Computed values

- Ca₂WTeO₈ in #82: r2SCAN modulus of rigidity 39 GPa, elastic modulus 102 GPa
- Na₂PtCuAl₄Si₂ in #139: r2SCAN calculated bandgap energy 0.00 eV